Calculations on C at the fcc Ir Σ9 (221)[11̄0] symmetric tilt GB (one impurity atom per 0.89 nm²) with PBEsol (remark: the same calculation in r2SCAN missed its lab check) yield a segregation energy from an interstitial site in bulk Ir (negative if bound) (most stable site) of -1.71 eV.